According to RPBE, a two-dimensional structure of LaOBiS<sub>2</sub> (biaxial in-plane strain ε = +1.6%) has an ionisation energy of 5.24 eV.
At the r2SCAN meta-GGA level, a two-dimensional structure of InGaS<sub>2</sub> (remark: doubtful) shows an ionisation energy of 6.77 eV.
According to HSE06@PBE, a sheet of W3S4Se2 (+1.2% biaxial strain in its plane) (remark: doubtful) has an ionisation energy of 5.41 eV.
At the r2SCAN meta-GGA level, a two-dimensional structure of Ge<sub>4</sub>P<sub>2</sub>BrCl (+3% in-plane uniaxial strain perpendicular to the shortest lattice vector) (remark: doubtful) shows an ionisation energy of 5.56 eV.
According to HSE06 hybrid DFT, a two-dimensional structure of Sn<sub>2</sub>SiGeSe<sub>8</sub> (biaxial in-plane strain ε = +1.2%) has an ionisation energy of 6.39 eV.
At the DFT-LDA level, a two-dimensional structure of In<sub>3</sub>Al<sub>2</sub>GaSe<sub>6</sub> (uniaxial ε = +2.25% along the shortest lattice translation) (remark: doubtful) shows an ionisation energy of 6.31 eV.
At the r2SCAN meta-GGA level, a sheet of BiSbSeTe2 (remark: doubtful) shows an ionisation energy of 5.36 eV.
At the optB88-vdW level, a two-dimensional structure of CdAs<sub>2</sub>SnS<sub>6</sub> (using the CdP<sub>2</sub>SnS<sub>6</sub> cell parameters) shows an ionisation energy of 6.05 eV.
According to DFT (PBE), a sheet of CuCl2 has an ionisation energy of 6.60 eV.
According to r2SCAN meta-GGA, a two-dimensional structure of boron nitride has an ionisation energy of 6.04 eV.
According to DFT (PBE), a two-dimensional structure of tungsten diselenide has an ionisation energy of 5.08 eV.
At the r2SCAN meta-GGA level, a sheet of GaTeCl shows an ionisation energy of 6.88 eV.
According to DFT (PBEsol), a two-dimensional structure of Re<sub>3</sub>Te<sub>2</sub>Se<sub>2</sub>Br (biaxial in-plane strain ε = +1.5%) has an ionisation energy of 6.01 eV.
At the r2SCAN meta-GGA level, a two-dimensional structure of platinum ditelluride shows an ionisation energy of 4.94 eV.
At the HSE06 hybrid DFT level, a two-dimensional structure of gold(I) iodide shows an ionisation energy of 5.75 eV.
According to r2SCAN meta-GGA, a two-dimensional structure of CdSb<sub>2</sub>SnS<sub>6</sub> has an ionisation energy of 5.79 eV.
At the TPSS level, a two-dimensional structure of ScSbSe<sub>2</sub>Te (biaxial in-plane strain ε = +0.5%) (remark: doubtful) shows an ionisation energy of 4.78 eV.
At the DFT (PBE) level, a two-dimensional structure of indium monotelluride (biaxial in-plane strain ε = +0.5%) shows an ionisation energy of 5.40 eV.
At the r2SCAN meta-GGA level, a two-dimensional structure of W<sub>2</sub>Se<sub>3</sub>S (biaxial in-plane strain ε = +2.4%) (remark: doubtful) shows an ionisation energy of 5.29 eV.
At the HSE06@PBE level, a sheet of BiNbS2Se2 (+4.5% biaxial strain in its plane) (remark: doubtful) shows an ionisation energy of 6.02 eV.
According to DFT (PBE), a sheet of GaGe2SbS5 (remark: doubtful) has an ionisation energy of 5.66 eV.
At the HSE06@PBE level, a sheet of Sb2Te3 shows an ionisation energy of 4.92 eV.
According to DFT (PBE), a sheet of Zr2SnPtSe8 (+1.6% uniaxial strain along a shortest lattice vector, other dimensions held) has an ionisation energy of 5.48 eV.
According to HSE06 hybrid DFT, a sheet of ZrSnS4 (+1% uniaxial strain in its plane, at right angles to a shortest lattice vector) has an ionisation energy of 7.23 eV.